crystal & symmetry & functional & remark & result \\
\hline
zeta-Ti$_4$N$_3$ & - & r2SCAN & - & calculated density 5.19 g/cm³; energy relative to competing phases 21 meV atom⁻¹; energy of cohesion 6.48 eV atom⁻¹; total density of states (TDOS) at E$_F$ 0.50 per eV per atom \\
Na2TaVO6 & R3 & r2SCAN, static, by perturbation theory & - & static powder SHG coefficient 21.69 pm/V; static second-harmonic d coefficient for like polarizations in the most favorable direction 28.11 pm/V \\
Cs2BiAuBr6 & Fm-3m & r2SCAN+rVV10 & - & calculated density 5.41 g/cm³; energy relative to competing phases 79 meV atom⁻¹; energy of cohesion 2.86 eV atom⁻¹ \\
CsKTe$_3$ & Imm2, no. 44 & HSE06 & - & calculated minimum direct band gap 1.33 eV \\
Li$_2$TaVO$_6$ & R3, no. 146 & r2SCAN & - & formation energy from the elements -2.69 eV atom⁻¹ \\
PbSb2O6-type CaSb$_2$O$_6$ & - & r2SCAN+rVV10 & without LO-TO splitting & highest phonon wavenumber at q = 0 (without LO–TO splitting) 671 cm-1 \\
HgZnGeSe$_4$ & I$\bar{4}$, no. 82 & HSE06 & - & calculated electronic band gap 1.59 eV \\
LiZnI$_5$ & P1, no. 1 & r2SCAN & - & electronic part of the relative permittivity (ε$_{el}$) 4.33; lowest optical phonon frequency at Γ 24 cm-1; max. Gamma-point phonon frequency (incl. LO/TO splitting) 269 cm-1 \\